Calculated properties

[r2SCAN+rVV10] Ba2NiBi5 (I4mm): plasma frequency ωp = 3.69 eV, rms Fermi velocity ⟨v_F²⟩^(1/2) = 6.03 ×10⁵ m/s, ρ0 × λ = 23.8 ×10⁻¹⁶ Ω m², min. plasma freq. = 2.88 eV, maximum plasma frequency = 4.03 eV, product of bulk resistivity and mean free path (ρ0λ) along the optimal axis = 20.4 ×10⁻¹⁶ Ω m²
[r2SCAN+rVV10] KHg(CN)₂Cl·H₂O (#62): mean Bader atomic volume of chlorine = 31.5 Å3
[r²SCAN] RhSi₂ (#64): L* = 69, a* value = 4, color parameter b* = 6, chroma C* = 7
[r²SCAN] Ca₂Bi₂O₂Se₃ (#12) (remark: elastically unstable): crystal density = 6.13 g/cm3
[r²SCAN] AgAu₂Zn₄ (#11): plasma frequency ωp = 5.89 eV, rms Fermi velocity ⟨v_F²⟩^(1/2) = 9.90 ×10⁵ m/s, ρ0 × λ = 15.0 ×10⁻¹⁶ Ω m², min. plasma freq. = 5.23 eV, maximum plasma frequency = 6.64 eV, product of bulk resistivity and mean free path (ρ0λ) along the optimal axis = 13.0 ×10⁻¹⁶ Ω m²
[r²SCAN] LaZnAsN (#186): plasma frequency ωp = 2.89 eV, rms Fermi velocity ⟨v_F²⟩^(1/2) = 2.74 ×10⁵ m/s, ρ0 × λ = 19.4 ×10⁻¹⁶ Ω m², min. plasma freq. = 2.41 eV, maximum plasma frequency = 3.10 eV, product of bulk resistivity and mean free path (ρ0λ) along the optimal axis = 18.1 ×10⁻¹⁶ Ω m²
[r2SCAN+rVV10] PaIBr (#12): volume = 31.1 Å^3/atom
[r²SCAN] Ca3Mg3InGa2 (P-62m): absorption cross section per unit volume of a small sphere in water from 400 to 700 nm = 17 μm²/μm³, absorption cross section per unit volume of a small sphere in water from 700 to 1350 nm = 4.1 μm²/μm³
[r2SCAN+rVV10] AlNSeBr₃ (#14): convex hull distance ΔE_hull = 184 meV/atom, cohesive energy = 3.27 eV atom⁻¹, crystal density = 3.60 g/cm3
[r²SCAN] RhPd₁₄Sn (#38): volume = 15.2 Å^3/atom
[r2SCAN+rVV10] C13H14O2 (P21): mean Bader charge on carbon atoms = 0.14 e, mean Bader charge on hydrogen atoms = 0.04 e, mean Bader charge on oxygen atoms = -1.20 e
[r2SCAN+rVV10] RbPbNbSe₄ (#11): 4p orbital population per Rb atom (occupied states) = 6.0, barycentre of the filled part of the Rb 4p band referenced to the valence band edge Ev = -10.28 eV, 6s orbital population per Pb atom (occupied states) = 2.0, barycentre of the filled part of the Pb 6s band referenced to the valence band edge Ev = -6.87 eV, 6p orbital population per Pb atom (occupied states) = 1.5, 4d orbital population per Nb atom (occupied states) = 3.9